Simulation summary

InGaTe3 in Cmc21 by r²SCAN+D3(BJ) => crystal density 5.848 g/cm^3, average nearest-neighbor distance 2.674 Å, unit-cell edge length a 4.233 Å, unit-cell parameter b 21.86 Å, unit-cell parameter c 6.962 Å, average nearest-neighbor distance for tellurium atoms 2.631 Å
Ca2PoTe in P4/mmm, #123 by r2SCAN => average ε∞ 6.311, zero-frequency electronic refractive index (directional average) 2.512
AlGa3SnAs2Se in Cm by PBEsol => S-wave velocity of the polycrystalline material 2.534 km s⁻¹, ΘD (elastic) 288.4 K
RhCoNb10 in C2/m, #12 by PBEsol => volume 16.5 Å³/atom
Cs3La2ScS6 in Cm by r2SCAN => enthalpy of formation -2.09 eV per atom
Hg3LaSi in Fmm2, #42 by LDA => near-Fermi-level density of states (DOS, window half-width ≈ 0.4 eV) 0.335 states/eV per atom
AlInB2P4 in Pmm2, #25, pressurized to 5 GPa by LDA (remark: without LO-TO splitting) => ω_max(Γ) 685 cm^-1
Ca3BAsO3 in P6_3/mmc, #194 by r²SCAN+D4 (remark: without LO-TO splitting) => ω_max(Γ) 1304 cm^-1
WMoNaK3O8 in P3m1, #156 by WC (remark: doubtful: it includes the strain energy of another functional's geometry) => enthalpy of formation -2.14 eV per atom
Zn3SSe2 in P3m1, #156 by r2SCAN => volume 21.7 Å³/atom
K2Cd2OSe2 in C2/m, -1.5% biaxial strain in the (010) plane by r2SCAN => wavenumber of the lowest-lying optical phonon at the Brillouin zone centre (negative if imaginary) 65.30 cm^-1
TaMoSi2 in Pmm2 by MS1 => enthalpy of formation -0.12 eV per atom